BiInZr$_{4}$ in Cmmm, orthorhombic by r2SCAN meta-GGA -> atomic volume 23 Å³ per atom
Mg2Y2MnS6 in C2/m by GGA-PBEsol -> atomic volume 20 Å³ per atom
InTa$_{4}$MgC$_{2}$ in P$\bar{6}$m2, hexagonal by r2SCAN meta-GGA -> atomic volume 16 Å³ per atom
ScGe2SbTe5 in P3m1, at 1 GPa by rev-vdW-DF2 -> atomic volume 29 Å³ per atom